Simulation summary

Within r2SCAN+rVV10, Na4TiTeSe3 [Pnma] is found to have a theoretical density of 3.23 g/cm³, an energy relative to the most stable decomposition products of 56 meV/atom and an atomisation energy per atom of 3.44 eV atom⁻¹.

Cu2ZnGeSe2S2 [Pmn21] was studied in r²SCAN, where its theoretical density equals 5.03 g/cm³, its energy relative to the most stable decomposition products equals 7 meV/atom and its atomisation energy per atom equals 3.50 eV atom⁻¹.

W35C37 [Cm] was studied in r²SCAN, where its theoretical density equals 15.23 g/cm³, its energy relative to the most stable decomposition products equals 102 meV/atom, its atomisation energy per atom equals 7.86 eV atom⁻¹ and its N(EF) equals 0.10 per eV per atom.

Within r²SCAN, TlZnScSe3 [R3m] is found to have a theoretical density of 6.06 g/cm³, an energy relative to the most stable decomposition products of 23 meV/atom and an atomisation energy per atom of 3.76 eV atom⁻¹.

Within r2SCAN+rVV10, LiSr7Bi3Te3 [R3] is found to have a theoretical density of 5.47 g/cm³, an energy relative to the most stable decomposition products of 87 meV/atom and an atomisation energy per atom of 3.59 eV atom⁻¹.

Within r2SCAN+rVV10, Hg4ZnTe5 [R3m] is found to have a theoretical density of 7.49 g/cm³, an energy relative to the most stable decomposition products of 14 meV/atom and an atomisation energy per atom of 1.94 eV atom⁻¹.

NaCa3Dy2Ru6Si6 [P4mm] was studied in r²SCAN, where its theoretical density equals 5.72 g/cm³, its energy relative to the most stable decomposition products equals 20 meV/atom and its N(EF) equals 0.52 per eV per atom.

Ta4VW2SnS2 [P4/mmm] was studied in r²SCAN, where its theoretical density equals 11.99 g/cm³, its energy relative to the most stable decomposition products equals 211 meV/atom, its atomisation energy per atom equals 6.49 eV atom⁻¹ and its N(EF) equals 0.66 per eV per atom.

MnP2O7 [Cmcm] was studied in r2SCAN+U, where its theoretical density equals 3.15 g/cm³ and its energy relative to the most stable decomposition products equals 16 meV/atom.

When CoS (P63/mmc) is measured, the density is 5.95 g/cm³ and the cohesive energy is 4.1 eV per atom. cobalt(II) sulfide (CoS) [F-43m] was studied in r2SCAN+rVV10, where its theoretical density equals 4.34 g/cm³, its energy relative to the most stable decomposition products equals -6 meV/atom and its atomisation energy per atom equals 4.53 eV atom⁻¹.

BiSbS4 [Cmc21] was studied in vdW-DF-cx, where its theoretical density equals 5.43 g/cm³ and its energy relative to the most stable decomposition products equals 11 meV/atom.

Ta9TlGaTe4 [P4/mmm] was studied in r²SCAN, where its theoretical density equals 11.75 g/cm³, its energy relative to the most stable decomposition products equals 161 meV/atom, its atomisation energy per atom equals 5.84 eV atom⁻¹ and its N(EF) equals 0.67 per eV per atom.

NaTiS4 [C2/c] was studied in r2SCAN+rVV10, where its theoretical density equals 2.41 g/cm³, its energy relative to the most stable decomposition products equals 135 meV/atom and its atomisation energy per atom equals 4.07 eV atom⁻¹.

Ac4Ti3O12 [R-3] was studied in r²SCAN, where its theoretical density equals 8.37 g/cm³, its energy relative to the most stable decomposition products equals -11 meV/atom and its atomisation energy per atom equals 6.93 eV atom⁻¹.

Within r2SCAN+rVV10, CsPd3Rh3Te12 [P-31m] is found to have a theoretical density of 7.50 g/cm³, an energy relative to the most stable decomposition products of 39 meV/atom, an atomisation energy per atom of 3.70 eV atom⁻¹ and a N(EF) of 0.35 per eV per atom.

Within r²SCAN, InGaS2 [P21/m] is found to have a theoretical density of 4.14 g/cm³, an energy relative to the most stable decomposition products of 21 meV/atom and an atomisation energy per atom of 3.51 eV atom⁻¹.